Simulation summary

Compound  Symmetry  Functional  Result
NaAgPuS$_3$  P2$_1$/m  r2SCAN  N$_V$ (300 K) 5.1e+19 cm^-3; VB1–VB2 splitting in the spin channel of the VBM 0.00 eV; energy spacing ΔE between the α- and β-spin valence-band tops 0.28 eV
LaCu$_4$Au$_8$  I4/mmm  r2SCAN  elastic stiffness C11 205 GPa; elastic stiffness C12 99.8 GPa; elastic stiffness C13 103 GPa; elastic stiffness C33 175 GPa; elastic stiffness C44 19.9 GPa; elastic stiffness C66 29.3 GPa